Simulation summary

Al3Mn2Pd (P4/mmm), ferromagnetic configuration | MS-PBEl | magnetic moment: 0.8 μB/atom
AgAl5Co (R3m) | MVS | magnetic moment: 0.1 μB/atom
MnPtRh2 (P4/mmm), at 2.5 GPa | r2SCAN | magnetic moment: 1.0 μB/atom
LaRuVSi2 (I-4m2) | PBEsol | magnetic moment: 0.1 μB/atom
NaFeSb2O6 (R3) | r2SCAN (remark: not the ground state) | magnetic moment: 0.5 μB/atom
chromium nitride (CrN) (I4/mmm), +2% biaxial (110) strain at constant perpendicular cell length | r2SCAN | magnetic moment: 0.0 μB/atom
Cs2F6FeRb (I4/m), ferromagnetic configuration | r2SCAN | magnetic moment: 0.5 μB/atom
HfO6SrTi2 (P-6m2), lattice fixed to that of SrAl2HfO6 | PBEsol | magnetic moment: 0.2 μB/atom